{"compound": "L21 Pd2ZrIn", "method": "r²SCAN", "G [GPa]": 35.6, "Young's modulus [GPa]": 99.2, "Poisson ratio": 0.39, "ρ [g/cm3]": 9.76, "hydrostatic bulk modulus [GPa]": 152, "universal anisotropy": 2.2}